| formula | symmetry | theory | result |
|---|---|---|---|
| Cu₄BaGe₂ | No. 65 | r2SCAN | hyperbolic bandwidth 0.00 eV; ⟨ε_2^inter⟩ (800–2500 nm) 17 |
| FeRuIrSi | F-43m | r2SCAN | local magnetic moment on Fe 3.32 μ_B; local magnetic moment on Ru 0.74 μ_B; local magnetic moment on Ir 0.48 μ_B |
| Zn₂Ba₃Sb₄ | No. 12 | r2SCAN+rVV10 | ΔE_f -0.9 eV per atom |
| Na3Bi2Cl9 | P321 | r2SCAN shifted to the HSE06 gap+SOC | refractive index perpendicular to the c axis at 589 nm 1.96; refractive index at 589 nm for light polarized along c 2.01 |
| MnAsO2At | P21/m | HSE06 | calculated band gap 2.7 eV |
| ZrPd₂Sb | No. 194 | r2SCAN | g(E_F) 0.59 per eV per atom |
| HfGd₂S₅ | No. 62 | r2SCAN | E_hull 0.0 meV atom⁻¹; crystal binding energy relative to isolated atoms 5.81 eV per atom; theoretical density 6.59 g/cm3; formation energy with SOC -2.158 eV per atom |
| C14 Mg₂Er | - | r2SCAN | bare conduction-electron plasma energy E_p 3.51 eV; minimum unscreened plasma energy over polarizations 3.35 eV; position of the lowest plasmon resonance 11.60 eV; plasmonic quality factor −ε_1/ε_2 at 633 nm 0.43; solar absorptance of an opaque sample 32 %; fraction of daylight transmitted by a 10-nm-thick film 36 % |